Computed values

beta-Si3N4 (P63/m), interstitial Al, charge +3, no free-carrier scattering, 1e20 defects/cm³ / PBEsol (partly with r²SCAN force constants) + T-matrix and Boltzmann transport (remark: the same calculation in r2SCAN missed its lab check on dopants that give free carriers; the defect's scattering is probably a little low; this method makes the pure crystal's conductivity far too high) / mean phonon-defect scattering rate from the force-constant change alone (2 THz): 0.64 ns⁻¹ / mean phonon-defect scattering rate from the force-constant change alone (3 THz): 5.3 ns⁻¹ / mean phonon-defect scattering rate from the force-constant change alone (4 THz): 8.2 ns⁻¹ / mean phonon-defect scattering rate from the force-constant change alone (6 THz): 100 ns⁻¹ / mean phonon-defect scattering rate from the force-constant change alone (8 THz): 100 ns⁻¹ / mean phonon-defect scattering rate from the force-constant change alone (12 THz): 110 ns⁻¹
aqueous cleavage of the Si-O bond of Si-OH at a corner of the cage Si4O6, whose other corners bear H (a cluster model of SiO2) by H3PO4, 3 further explicit waters, etchant at 1 mol/L, associative path / PBE0-D3(BJ)/SMD//B3LYP-D4 (remark: this method missed its lab check) / Gibbs energy barrier at 25 °C (largest rise from the reactants or any minimum reached first): 50.0 kJ/mol / log10 of the Eyring rate per bond in s⁻¹ (25 °C, 1 mol/L of etchant): 4.0
amorphous phase of In-Ga-Zn-O with 3:2:1 cation stoichiometry, O atom (bonded to 1 In and 2 Ga; 3.94 Å from the defect) at an O vacancy holding one H (charge +1; as H on metal; the missing O was bonded to 2 In and 2 Ga; nearest metals Ga at 2.1 Å, In at 2.2 Å, In at 2.2 Å, Ga at 2.4 Å and In at 3.5 Å) / r2SCAN (remark: such values missed their lab check; a learned potential made the glass) / quadrupole coupling C_Q of ¹⁷O: 2.94 MHz / field-gradient asymmetry η: 0.35
free-standing (111) slab of polar orthorhombic (Pca21) Hf$_{0.5}$Zr$_{0.5}$O$_2$ with 2 cation layers, polar axis c, Hf and Zr in alternate planes, with 1 × (OH⁻ added on the positive face and H⁺ added on the negative face) per 45 Å² cell / r²SCAN on r²SCAN+rVV10 geometries (remark: not checked against measurements) / surface energy (mean of both faces, relative to the crystal and free H2O at 0 K): 1.0 J/m² / energy relative to the bulk monoclinic (P21/c) phase and free H2O at 0 K: 767.6 meV per cation / energy of the crystal that it was cut from relative to the bulk monoclinic (P21/c) phase: 54.6 meV per cation / energy change from the bare film (per pair of charges put on the faces, taking up H2O, negative if favorable): -1.661 eV
selenium–yttrium neutral-atom pair in isolation, lowest electronic state found, relative to the separate atoms / scalar-relativistic PBE0 (remark: not checked against measurements) / interaction energy (1.3 Å apart): 49.95 eV / interaction energy (1.4 Å apart): 33.18 eV / interaction energy (1.5 Å apart): 21.36 eV / interaction energy (1.6 Å apart): 12.77 eV / interaction energy (1.8 Å apart): 2.407 eV / interaction energy (2 Å apart): -2.466 eV
Al-to-Rh ligand transfer on Al/Rh-terminated RhAl(110) (Al(CH$_3$CH(CH$_2$)CH$_3$)3Cl* + Rh(PF$_3$)$_2$* → Al(CH$_3$CH(CH$_2$)CH$_3$)2Cl* + Rh(CH$_3$CH(CH$_2$)CH$_3$)(PF$_3$)$_2$*) / rev-vdW-DF2 (remark: this method puts whole depositions too far uphill; an adsorbate has partly split) / reaction energy (each species adsorbed separately): -0.56 eV
m-ZrO$_2$, cobalt interstitial defect ($\mathrm{Co_{i}}$) / r²SCAN with HSE06 band edges (remark: a lower state may be missing; such peaks were too low in GaN) / emission peak if radiative (hole capture at charge +1): 1.97 eV
amorphous indium zinc oxide with an atomic In:Zn ratio of 1:2, O atom (bonded to 3 In and 2 Zn; to 2 In and 2 Zn without the defect; 3.70 Å from the defect) at an O vacancy holding one H (charge -1; as H on metal; the missing O was bonded to 1 In and 3 Zn; nearest metals In at 1.9 Å, Zn at 1.9 Å, Zn at 2.3 Å, Zn at 2.4 Å and Zn at 3.6 Å) / LAK on r²SCAN geometries (remark: such values missed their lab check; a learned potential made the glass; it may ionize in a larger cell; metals trap two of the electrons, and in HSE06 such forms are almost never as stable as charge +1) / quadrupole coupling C_Q of ¹⁷O: -1.75 MHz
gaseous CoOI2, name: diiodooxocobalt / PBE0-D3(BJ)//ωB97X-D3(BJ) (remark: not checked against measurements; not a one-electron transition, so may not be a spectrum's first strong band; probably a little low, as the bonds to iodine come out too short) / anion vertical detachment energy: 4.50 eV
gas-phase dissociative electron attachment e⁻ + Hf(CF3)(OMe)3 → Hf(CF3)(OMe)2⁻ + OCH3 / B2GP-PLYP-D3(BJ)//ωB97X-D3(BJ) (remark: not checked against measurements) / thermochemical threshold energy at 0 K: 4.75 eV
gaseous GaF2Br, name: bromodifluorogallium / ωB97X-D3(BJ) / harmonic wavenumber (mode 1 of 6 in ascending order): 124 cm-1 / harmonic wavenumber (mode 2 of 6 in ascending order): 174 cm-1 / harmonic wavenumber (mode 3 of 6 in ascending order): 184 cm-1 / harmonic wavenumber (mode 4 of 6 in ascending order): 337 cm-1 / harmonic wavenumber (mode 5 of 6 in ascending order): 700 cm-1 / harmonic wavenumber (mode 6 of 6 in ascending order): 736 cm-1
an isolated pair of neutral Ba and Hg atoms, lowest electronic state found / scalar-relativistic r²SCAN / energy of the next electron configuration found above the lowest (1.1 Å apart): 0.96 eV / energy of the next electron configuration found above the lowest (1.2 Å apart): 0.99 eV / energy of the next electron configuration found above the lowest (1.5 Å apart): 0.99 eV / energy of the next electron configuration found above the lowest (1.6 Å apart): 0.95 eV / energy of the next electron configuration found above the lowest (1.8 Å apart): 0.75 eV / energy of the next electron configuration found above the lowest (2 Å apart): 0.45 eV
reaction [Zn(H$_2$O)$_6$]²⁺ + CO$_3$²⁻ ⇌ [Zn(HCO$_3$)(OH)(H$_2$O)$_3$] + 2 H$_2$O in aqueous solution, ligand, in any protonation state: carbonate / ωB97M-V/C-PCM//B3LYP-D4 with no outer waters (remark: the same calculation in ωB97M-V/SMD missed its lab check) / log10 of the binding constant at 25 °C: 26.8
H2 adsorbed on Mo(110) precovered with 12.5 CO per nm², 1.12 nm² cell / RPBE//rev-vdW-DF2 (remark: a rough estimate, and no saddle) / energy to press the molecule through the layer, relative to the gas: 0.83 eV
the Σ33 (714)[11-2] symmetric tilt grain boundary in fcc Cu / RPBE (remark: not checked against measurements) / work of separation: 2.06 J/m²
aqueous conversion of [WO2(H3SiO4)(OH)(H2O)2] (distorted octahedral, singlet, ligand bound by 1 O, protonated at O ×3) to [WO2(H3SiO4)(OH)(H2O)] (trigonal bipyramidal, singlet, ligand bound by 1 O, protonated at O ×3), balanced by liquid water; ligand, in any protonation state: silicate / r²SCAN-D4/SMD//B3LYP-D4 with no outer waters (remark: not checked against measurements) / standard Gibbs energy change at 25 °C: 15.3 kJ/mol